DFT results

[r2SCAN+rVV10//rev-vdW-DF2] HfI2* dissociation to HfI* + I* on the HfN(100) surface exposing both Hf and N (remark: this method puts whole depositions too far uphill): reaction energy (each species adsorbed separately) = 0.54 eV
[optB88-vdW//rev-vdW-DF2] the reaction Si2H6* → SiH3SiH2* + H* on Co/Si-terminated CoSi(100) precovered with 1.3 iPr-amd per nm², 1.56 nm² cell, iPr-amd: N,N'-diisopropylacetamidinate (remark: not checked against measurements; it may split as it lands): reaction energy (each species adsorbed separately) = -0.51 eV
[rev-vdW-DF2] Al(CH3)3* ⟶ Al(CH3)2* + CH3* on Al/Ir-terminated IrAl(110) with a prior CH3 areal density of 7.8 per nm², A = 1.02 nm² (remark: this method puts whole depositions too far uphill; an adsorbed state may be short-lived): reaction energy (each species adsorbed separately) = 1.12 eV
[optB88-vdW//rev-vdW-DF2] CCF3(ads) → CCF2(ads) + F(ads) on the Ir(100) surface (remark: not checked against measurements): reaction energy (each species adsorbed separately) = 0.26 eV
[r2SCAN+rVV10//rev-vdW-DF2] the reaction cyclo[CCHCHCHCH]* → cyclo[CCCHCHCH]* + H* on Mo/N-terminated β-Mo2N(001) (remark: not checked against measurements): reaction energy (each species adsorbed separately) = -0.05 eV
[optB88-vdW//rev-vdW-DF2] reaction SiH2SiH2* → 2 SiH2* on Si-terminated ZrSi2(021) (axes c < a < b) (remark: not checked against measurements): reaction energy (each species adsorbed separately) = 0.37 eV
[optB88-vdW//rev-vdW-DF2] the reaction dmap* → CH3N(CH3)CH2C(CH3)O* + H* on Ni-terminated δ-Ni2Si(100) (axes b < a < c) precovered with 15.3 Si per nm², 1.05 nm² cell, dmap: 1-dimethylamino-2-propoxide (remark: not checked against measurements; the surface itself rearranges): reaction energy (each species adsorbed separately) = 0.05 eV
[HSE06-D3(BJ)//r2SCAN+rVV10] Ge(111), with one Br on each top Ge atom, etch step (*Ge)3GeBr + Br2(g) → (*Ge)2GeBr2 + *GeBr (Br2 breaking the Ge-Ge back bond), 1.25 nm² cell (remark: not checked against measurements; other bonds change too): reaction energy (from the separated reactants to the product) = 0.66 eV
[optB88-vdW//rev-vdW-DF2] reaction Al(C2H5)3Cl* + ZrCp2Cl* → Zr(C2H5)Cp2Cl* + Al(C2H5)2Cl* on Al-terminated D023-ZrAl3(110) (remark: this method puts whole depositions too far uphill): reaction energy (each species adsorbed separately) = 0.17 eV
[r2SCAN on r2SCAN+rVV10 geometries] amorphous SiOₓ with x = 1.5 (modelled as Si44O66), reaction Si-Si + H2 → Si-H + H-Si of one molecule with one Si-Si bond, lowest found in a search over such bonds (remark: the same calculation in r2SCAN+rVV10 missed its lab check on reaction energies; the glass is a bond-switching model): reaction energy (from the free gas and the empty glass, negative if favourable) = -0.71 eV
[PBE0-D3(BJ) on r2SCAN+rVV10 geometries] GeS2 in non-crystalline form, reaction S-S + H2O → S-OH + H-S of one molecule with one S-S bond, scissile homonuclear S–S bond of 2.06 Å, picked for low TS energy, attacked S bound to 1 S and 1 Ge, leaving S bound to 1 S and 1 Ge at an angle of 100° to the bond (remark: the same calculation in r2SCAN+rVV10 missed its lab check on reaction energies; a learned potential made the glass): reaction energy (from the free gas and the empty glass, negative if favourable) = 0.91 eV
[RPBE//rev-vdW-DF2] reaction Ti(NH3)CpCl2* → Ti(NH3)CpCl* + Cl* on N/Ti-terminated TiN(100) (remark: this method puts whole depositions too far uphill): reaction energy (each species adsorbed separately) = -0.28 eV
[HSE06-D3(BJ)//r2SCAN+rVV10] H-Si(110) surface with each top Si atom singly terminated, etch step (*Si)(*SiH)2SiBr + Br2(g) → (*Si)(*SiH)SiBr2 + *SiHBr (Br2 breaking the Si-Si chain bond), in-plane cell area of 1.25 nm² (remark: not checked against measurements; a ligand bridges two atoms, which the equation doesn't show; other bonds change too): reaction energy (from the separated reactants to the product) = 0.34 eV
[r2SCAN+rVV10//rev-vdW-DF2] surface reaction SiH2C(CH3)(NCH3)2_ads → SiHC(CH3)(NCH3)2_ads + H_ads on NiSi(010) terminated by both Ni and Si atoms (axis convention b < a < c) (remark: not checked against measurements): reaction energy (each species adsorbed separately) = -0.10 eV
[r2SCAN+rVV10//rev-vdW-DF2] the reaction SiClI* → SiCl* + I* on Si-terminated HfSi(210) (axes b < c < a) (remark: not checked against measurements): reaction energy (each species adsorbed separately) = -0.15 eV
[PBE0-D3(BJ) on r2SCAN+rVV10 geometries] B/P co-doped amorphous silica (3 B and 2 P per 14 Si, Si28B6P4O75 supercell), reaction B-O + CH3OH → B-OCH3 + H-O of one molecule with one B-O bond, at a representative 1.35 Å B–O bond, attacked B coordinated by 3 O, leaving O by 1 B and 1 Si, B–O–Si angle 149° (remark: the same calculation in r2SCAN+rVV10 missed its lab check on reaction energies; the glass is a bond-switching model; the attacked bond doesn't fully break; the energy may include a settling of the glass): reaction energy (from the free gas and the empty glass, negative if favourable) = 0.05 eV
[RPBE//rev-vdW-DF2] the reaction Co(CO)* → Co* + CO* on Si-terminated CoSi2(111) (remark: this method puts whole depositions too far uphill): reaction energy (each species adsorbed separately) = 0.53 eV
[rev-vdW-DF2] elementary step cyclo[C(CH2O)CHCHCHCH]* → cyclo[C(CH2)CHCHCHCH]* + O* on the Pt(111) surface (remark: not checked against measurements): reaction energy (each species adsorbed separately) = -0.43 eV
[r2SCAN+rVV10//rev-vdW-DF2] reaction SiH2I2* → SiHI2* + H* on Si-terminated PtSi(011) (axes b < a < c) precovered with 3.8 CH3 per nm², A = 1.58 nm² (remark: not checked against measurements): reaction energy (each species adsorbed separately) = -1.65 eV
[optB88-vdW//rev-vdW-DF2] reaction AlH(CH3)2* → Al(CH3)2* + H* on Al-terminated θ-CuAl2(001) precovered with 2.2 hfac per nm², 1.83 nm² cell, hfac: hexafluoroacetylacetonate (remark: this method puts whole depositions too far uphill; the layer rearranges into a lower form than its reference; the layer has a lower arrangement that the search missed; the search may have missed a lower arrangement of the layer): reaction energy (each species adsorbed separately) = 0.28 eV
[optB88-vdW//rev-vdW-DF2] the reaction N2H4* → NH2NH* + H* on Mo(110) precovered with 12.5 CO per nm², 1.12 nm² cell (remark: not checked against measurements): reaction energy (each species adsorbed separately) = -0.47 eV
[RPBE//r2SCAN+rVV10] α-cristobalite SiO2(101) slab terminated by 4.9 single Si–OH groups per nm² of surface, etch step (*O)SiF3 + HF(g) + NH3(g) → *OH + NH3(g) + SiF4(g) (HF breaking the last Si-O back bond, with NH3 as the proton's relay), in-plane cell area of 1.63 nm² (remark: not checked against measurements): reaction energy (from the separated reactants to the separated products) = -0.26 eV, reaction energy (from the separated reactants to the separated products, at the best site found) = -0.26 eV, reaction energy (from the separated reactants to the adsorbed products, before desorption) = -0.52 eV, desorption energy of both gaseous products = 0.25 eV
[RPBE//rev-vdW-DF2] reaction Ti(N(CH3)2)2Cl2* + H* → Ti(N(CH3)2)Cl2* + HN(CH3)2* on Si-terminated C49-TiSi2(021) (axes a < c < b) (remark: this method puts whole depositions too far uphill): reaction energy (each species adsorbed separately) = -0.42 eV
[r2SCAN+rVV10//rev-vdW-DF2] CH2* dissociation to CH* + H* on the RuAl(110) surface exposing both Al and Ru (remark: not checked against measurements; the slab's lower magnetic state isn't used): reaction energy (each species adsorbed separately) = -0.82 eV